Simulation summary

Crystal, Space group, System, Theory, Remark, Result
reaction Sc(acac)3* → Sc(CH3C(O)CHC(CH2)O)(acac)2* + H* on Al/Sc-terminated Al3Sc(111) precovered with 2.5 CH3CH(CH2)CH3 per nm², -, "2.03 nm² cell, acac: acetylacetonate", harmonic transition-state theory on rev-vdW-DF2, "this method missed its lab check on clean surfaces' barriers; may be too fast, as any rise to the separated fragments isn't counted", "log10 k_fwd (s⁻¹) at 200 °C 3.3; log10 k_fwd (s⁻¹) at 300 °C 5.1; log10 k_fwd (s⁻¹) at 400 °C 6.3; log10(sr) at 300 °C, with sr the reactive sticking coefficient without blocking by the layer 0.0"
amorphous InGaO_x (In/Ga = 1/2), -, "O atom (bonded to 3 Ga; 2.83 Å from the defect) at an O vacancy holding two H (charge +2; as one H on metal and a hydroxyl; the missing O was bonded to 3 Ga; nearest metals Ga at 2.0 Å, Ga at 2.1 Å, Ga at 2.3 Å, Ga at 2.8 Å and Ga at 3.1 Å)", HSE06 on r2SCAN geometries, such values missed their lab check; a learned potential made the glass, ¹⁷O quadrupole coupling C_Q (eQV_zz/h) 5.78 MHz
pristine β-Ga2O3(010), -, "surface Ga atom (bonded to 3 O, and to N of the adsorbate; 0.2 Å below the adsorbate-free surface's top heavy atom; one of 3 alike) beside intact adsorbed Hf(NMe2)4, coverage 0.73 per nm²", r2SCAN ΔSCF on r2SCAN+rVV10 geometries, "its lab check passed, but had no case like this; the surface is metastable, as it has a lower form; partly dissociated, with a bond stretched by over 18%; its calibration, in a metal, may not carry over; a bond of the surface opens", BE(Ga 2p3/2) relative to E_vac of the surface prior to adsorption (single-line experimental calibration) 1122.96 eV
"initially bare MgO(100), with O replaced by 2 Cl at 2.8 per nm²", -, "recoil ejection of Mg from the surface, kick along the outward normal to the Mg atom, which has 1 Mg-O and 3 Mg-Cl bonds to the surface and lies 0.40 Å below the highest atom, 1.41 nm² cell at 0 K, one trajectory after a recoil of 11.14 eV", r2SCAN molecular dynamics, -, surface-normal KE of Mg (t = 50.97 fs) 2.38 eV; surface-normal KE of Mg (t = 64.21 fs) 1.64 eV; surface-normal KE of Mg (t = 77.35 fs) 1.21 eV; surface-normal KE of Mg (t = 95.06 fs) 0.99 eV
pristine (0001) facet of Ti, -, "ordered monolayer of the phosphonic acid C8H19O3P (R-PO(OH)2 → RPO3H* + ½ H2, R = octyl), 3.37 molecules per nm², 1 per cell", r2SCAN+rVV10 on rev-vdW-DF2 geometries, "this kind of calculation missed its lab check; r2SCAN+rVV10's magnetism here may be an artefact; such changes were mostly too negative; a packing that reacted further is lower, so the layer may not last; without spin, though the layer may be magnetic", Φ_coated − Φ_uncoated -2.11 eV
SiO2/4H-SiC(11-20) interface, -, "Si atom (bonded to 1 N at 1.76 Å, 1 O at 1.79 Å and 2 C at 1.80 to 1.82 Å; bonded to the added N; 0.9 Å into the 4H-SiC from the interface) at N on C's site with added H (charge +2; 0.5 Å into the 4H-SiC from the interface) in a stack", HSE06 ΔSCF, atoms' shifts narrowly missed their lab check; one small model of the interface; the frozen core made Si's shifts 12% too large in test molecules, shift in the silicon 2p core-electron binding energy from its mean inside the pristine 4H-SiC 2.75 eV
"hydroxylated (111) surface of bixbyite-type In2O3, bearing 3.4 bridging OH groups per square nanometre", -, "reaction O-GaEt2* + H2O → O-GaEt(OH)* + C2H6 (co-reactant's ligand exchange; following O-H* + GaEt3 → O-GaEt2* + C2H6; the grafted Ga is bonded to one O and one OH of the surface), 1.78 nm² cell", transition-state theory on r2SCAN+rVV10, this method missed its lab check on barriers; a higher saddle may lie on the way; the barrier may be largely the molecule's release from another site, "decadic logarithm of the rate per available site in 1/s, from the gas phase over the barrier, at 1 Torr and 300 °C 0.9; decadic logarithm of the rate per available site in 1/s, from the gas phase over the barrier, at 1 Torr and 400 °C 1.0; log10 k_ads→TS (k in s⁻¹) at 100 °C -2.8; log10 k_ads→TS (k in s⁻¹) at 200 °C 0.5; log10 k_ads→TS (k in s⁻¹) at 300 °C 2.7; log10 k_ads→TS (k in s⁻¹) at 400 °C 4.3"
"elementary step HCOOH* ⟶ CHOH* + O* on a Ru(0001) surface precovered with 2,3-dimethylbutadiene at 1.3 nm⁻²", -, "1.59 nm² cell, dmbd: 2,3-dimethylbutadiene", optB88-vdW//rev-vdW-DF2, the same calculation in rev-vdW-DF2 missed its lab check on clean surfaces' barriers; any barrier to entering the layer is left out, transition-state energy relative to the gas-phase reactant -0.25 eV
amorphous InZnO_x (In/Zn = 1/1), -, "Zn atom (bonded to 4 O; 3.52 Å from the defect) at an O vacancy (charge 0; the missing O was bonded to 1 In and 2 Zn; nearest metals Zn at 1.4 Å, Zn at 1.7 Å, In at 1.9 Å, Zn at 3.4 Å and Zn at 3.5 Å)", HSE06 on r2SCAN geometries, such values missed their lab check; a learned potential made the glass, electric quadrupole interaction constant C_Q(⁶⁷Zn) 24.7 MHz
an extra Y atom in amorphous Ta3N5, -, Fermi level at mid-gap, r2SCAN+rVV10 on r2SCAN geometries, not checked against measurements; a learned potential made the glass, energetically favored charge state 3 e
argutite (germania), -, "(V_O + Ga_Ge) complex, charge 0, spin 1/2, about Cs symmetry, nucleus: Ge with 5 O at 1.79 to 1.85 Å, 3.63 Å from the atom with the most spin", r2SCAN on HSE06 geometries, this charge is never the stable one; the isotropic part lacks core polarization, isotropic ⁷³Ge hyperfine constant -26.6 MHz; ⁷³Ge anisotropic hf coupling A_aniso (A∥ = A_iso + 2A_aniso) -1.25 MHz
bare GaN(10-10), -, "ordered monolayer of the amine C12H27N (R-NH2 → RNH2*, R = dodecyl), 3.04 molecules per nm², 1 per cell", r2SCAN+rVV10 on rev-vdW-DF2 geometries, "not checked against measurements; protons moved, so the layer isn't quite the equation's product", grafting energy per molecule from the vapour onto the ungrafted surface (favourable when negative) -3.21 eV
pristine cobalt (0001) substrate, -, "surface Co atom (bonded to H and 9 Co, and to C of the adsorbate; level with the adsorbate-free surface's top heavy atom) beside intact adsorbed CoCp2, coverage 1.19 per nm²", RPBE ΔSCF on r2SCAN+rVV10 geometries, "its lab check passed, but had no case like this; partly dissociated, with a bond stretched by over 18%; its calibration, in a metal, may not carry over; at best metastable, as a reacted form is lower; about the mean of a spin-split line", BE(Co 2p3/2) relative to the Fermi edge with single-line experimental calibration 778.17 eV
"fluorinated monoclinic HfO2(001), with 7.6 bridging F per nm²", -, "recoil ejection of F from the surface, kick 50° from the outward normal at a random open azimuth to the F atom, which has 2 F-Hf bonds to the surface and is outermost, 1.06 nm² cell at 0 K, one trajectory after a recoil of 13.85 eV", r2SCAN molecular dynamics, -, sphere-integrated magnetic moment on the F after 6.95 fs 0.00 Bohr magnetons; sphere-integrated magnetic moment on the F after 14.51 fs 0.00 Bohr magnetons; sphere-integrated magnetic moment on the F after 22.83 fs 0.00 Bohr magnetons; sphere-integrated magnetic moment on the F after 32.76 fs 0.00 Bohr magnetons; sphere-integrated magnetic moment on the F after 43.23 fs 0.00 Bohr magnetons; sphere-integrated magnetic moment on the F after 54.14 fs 0.28 Bohr magnetons
amorphous InZnO_x (In/Zn = 5/1), -, "In atom (bonded to 5 O; 3.56 Å from the defect) at interstitial H (charge -1; as H on metal; nearest metals In at 1.8 Å, In at 1.9 Å, Zn at 2.2 Å, Zn at 3.5 Å and In at 3.5 Å)", r2SCAN, "such values missed their lab check, which had only other elements; a learned potential made the glass; usually not the lowest form at this charge", ¹¹⁵In NMR quadrupolar coupling parameter C_Q -241 MHz; EFG asymmetry parameter η 0.70
gas-phase reaction Mo(MeCp)(CO)(NO) + Si(NH2)(OSiH3)3 → MoH(NHSi(OSiH3)3)(MeCp)(CO)(NO), -, second reactant: a molecular model of an amino group on oxide; surface modeled: silicon oxynitride, PBE0-D3(BJ)//ωB97X-D3(BJ), not checked against measurements, activation enthalpy at 298 K relative to the separated reactants on the singlet surface -31.7 kJ mol⁻¹
"amorphous mixed oxide of indium, gallium and zinc in the atomic proportions 3:1:1", -, "O atom (bonded to 2 In, 1 Ga and 1 Zn; 3.19 Å from the defect) at interstitial H (charge -1; as H on metal; nearest metals In at 1.8 Å, In at 2.0 Å, Ga at 3.2 Å, Zn at 3.3 Å and Ga at 3.5 Å)", HSE06 on r2SCAN geometries, such values missed their lab check; a learned potential made the glass; usually not the lowest form at this charge, ¹⁷O quadrupole coupling C_Q (eQV_zz/h) -2.67 MHz
h-boron nitride, "P63/mmc, #194", "(H_i + Be_B) complex, at the measured lattice, charge 0, Cs symmetry, local vibrational mode: the only one, mainly a stretch of N-H", r2SCAN, -, fractional contribution of the defect's hydrogen atom to the kinetic energy of the mode 0.94; mode kinetic energy fraction on N at 1.03 Å from the defect's H 0.06; tilt of the defect H atom's oscillation direction away from the c-axis 25 deg
bare Ir(111), -, "ordered monolayer of the carboxylic acid C12H24O3 (R-COOH → RCOO* + ½ H2, R = 11-hydroxyundecyl), 5.24 molecules per nm², 1 per cell", BEEF-vdW on rev-vdW-DF2 geometries, not checked against measurements, substrate work function before coating 5.72 eV
"Hf0.5Zr0.5O2:Sn (Pca2₁, Sn on 6.25% of cation sites)", -, "(111) film at -2% biaxial strain, one quasi-random Hf15Zr15Sn2O64 cell, uniform polarization reversal through the tetragonal structure", r2SCAN+rVV10, this method missed its lab check; real films switch at far lower fields, "theoretical intrinsic coercivity from the steepest slope of the polarization-reversal path, forward 11.3 MV/cm; homogeneous-switching coercive field from the path's steepest slope, backward 11.1 MV/cm"
otherwise clean AlN(10-10), -, "reaction C2H5* + H* → C2H6(g) (recombinative desorption) at two top atoms that face each other across a trough (Al-C2H5 and N-H), 1.23 nm² cell", RPBE//r2SCAN+rVV10, r2SCAN+rVV10 missed its lab check on barriers; the saddle covers only part of the step, "forward barrier, largest rise from a minimum to a saddle point 1.20 eV; overall Ea (max. rise from any state to a later state, incl. desorption) 1.20 eV"
HfSe2-supported SnSSe layer (Se-Sn-S upward) in AbC BaC registry, -, "sites lettered from the bottom, anions in capitals, strained to a common lattice", rev-vdW-DF2, not checked against measurements, calculated electronic band gap 0.4 eV
"SiO2(101) (α-cristobalite, 4.9 single silanols/nm²)", -, "reaction O-WF5* + H2S → O-WF4(SH)* + HF (co-reactant's ligand exchange; following O-H* + WF6 → O-WF5* + HF; the grafted W is bonded to one O of the surface), 1.63 nm² cell", transition-state theory on rev-vdW-DF2//r2SCAN+rVV10, r2SCAN+rVV10 missed its lab check on barriers; a higher saddle may lie on the way, "decadic logarithm of the rate of passage over the barrier (s⁻¹ per empty site) starting from gas at 1 Torr and 100 °C -8.7; decadic logarithm of the rate of passage over the barrier (s⁻¹ per empty site) starting from gas at 1 Torr and 200 °C -6.9; decadic logarithm of the rate of passage over the barrier (s⁻¹ per empty site) starting from gas at 1 Torr and 300 °C -5.8; decadic logarithm of the rate of passage over the barrier (s⁻¹ per empty site) starting from gas at 1 Torr and 400 °C -5.0; log10 surface reaction rate constant (s⁻¹, from the adsorbed state, 100 °C) -3.6; log10 surface reaction rate constant (s⁻¹, from the adsorbed state, 200 °C) -0.9"
H3PO4-assisted water attack on B(OH)2–OSi(OH)3 with B–O bond rupture in the aqueous phase (molecular model of borosilicate glass), -, "3 further explicit waters, etchant at 1 mol/L, associative path", LC-ωPBE-D3(BJ)/SMD//B3LYP-D4, this method missed its lab check, Gibbs free energy of the product complex relative to the separated reactants at 25 °C 25.3 kJ mol⁻¹
amorphous InGaO_x (In/Ga = 2/1), -, "O atom (neighbours In at 2.12 Å (which has 5 O), In at 2.13 Å (5 O), Ga at 2.20 Å (5 O), In at 2.38 Å (6 O); 2.22 Å from the defect) at an O vacancy (charge +2; the missing O was bonded to 4 In; nearest metals In at 2.2 Å, In at 2.3 Å, In at 2.3 Å, In at 2.5 Å and In at 3.6 Å)", HSE06 ΔSCF on r2SCAN geometries, "not checked against measurements; a learned potential made the glass; without the cell's charged background, about 0.2 eV higher per unit of positive charge", O 1s core-level shift (CLS) from the mean O binding energy in the pristine film 0.14 eV
gaseous SnCl2(PMe3), -, name: dichloro(trimethylphosphine)tin, binary-encounter-Bethe (BEB) theory on G0W0 levels//ωB97X-D3(BJ), not checked against measurements, "kiz (Maxwellian, Te = 2 eV) 1e-15 m³/s; kiz (Maxwellian, Te = 3 eV) 7.2e-15 m³/s; kiz (Maxwellian, Te = 5 eV) 4.2e-14 m³/s; kiz (Maxwellian, Te = 10 eV) 2e-13 m³/s"
cleavage of Ni(CO)4* into Ni(CO)3* and CO* on δ-Ni2Si(100) terminated by Ni (axis convention b < a < c), -, -, RPBE//rev-vdW-DF2, "it probably has a faster way to split; no saddle, as the path falls straight to the products", "proposed-path barrier height above the adsorbed initial state 0.41 eV; apparent activation energy along the proposed path, relative to the reactant in the gas phase -0.58 eV"
amorphous InZnO_x (In/Zn = 2/1), -, "In atom (bonded to 5 O; 2.96 Å from the defect) at interstitial H (charge -1; as a hydroxyl; nearest metals Zn at 2.4 Å, In at 2.5 Å, Zn at 2.8 Å, Zn at 2.8 Å and Zn at 2.9 Å)", HSE06 on r2SCAN geometries, "such values missed their lab check, which had only other elements; a learned potential made the glass; it may ionize in a larger cell; metals trap two of the electrons, and in HSE06 such forms are almost never as stable as charge +1; includes a lasting rearrangement of the glass", ¹¹⁵In NMR quadrupolar coupling parameter C_Q -136 MHz
α-Al2O3(0001) slab with a fluorinated surface holding 15.3 F per nm², -, "ligand transfer F* + SnCl4 → Cl* + SnFCl3, which hands Cl to a top Al atom (originally bonded to 3 O and 3 F), 1.37 nm² cell", HSE06-D3(BJ)//r2SCAN+rVV10, not checked against measurements, "ΔE_ads before reaction (negative if bound) -0.51 eV; reaction energy with the surface in its lowest-energy configuration found, separated reactants to separated products 1.38 eV"
diffusion of the pair of substitutional Cl and a vacancy on Si sites along the (114)[1-10] symmetric tilt grain boundary in C11b WSi2, -, -, PBEsol, not checked against measurements, "migration energy barrier in the [1-10] direction 2.03 eV; migration energy barrier in the [22-1] direction 3.86 eV; lowest-direction migration energy relative to bulk 0.66 eV; migration barrier in the easiest direction minus the bulk's, plus the segregation energy -2.20 eV"
OsAl, "Pm-3m, #221", point defect Rh_Al, r2SCAN, not checked against measurements, "Rh impurity formation energy, referenced to bulk Rh and bulk Al 2.08 eV"
gaseous Pt(CO)3(py), -, name: tricarbonyl(pyridine)platinum, binary-encounter-Bethe (BEB) theory on Hartree-Fock orbitals with an ωB97M-V threshold, not checked against measurements, "kiz (Maxwellian, Te = 2 eV) 8e-16 m³/s; kiz (Maxwellian, Te = 3 eV) 5.4e-15 m³/s; kiz (Maxwellian, Te = 5 eV) 3.2e-14 m³/s; kiz (Maxwellian, Te = 10 eV) 1.6e-13 m³/s"